Computed values

According to DFT (PBEsol), the neutral Ca vacancy (VCa) in Ca6GeO8 [No. 225] (30-atom cell, from the pure elements) has an energy of formation of 8.65 eV.
At the DFT (r2SCAN) level, the neutral W vacancy (VW) (site 1 of 2) in W2Mo3AlN6 [No. 156] (48-atom cell, from the pure elements) shows an energy of formation of 0.42 eV.
According to DFT (r2SCAN), a neutral Ga-on-In antisite in InGa2As3 [Pmm2] (24-atom cell, from the pure elements) has an energy of formation of -0.16 eV.
According to N12, a neutral B interstitial in LaIr3Zn2 [P6/mmm] (36-atom cell, from the pure elements) (remark: doubtful: it includes the strain energy of another functional's geometry) has an energy of formation of -0.13 eV.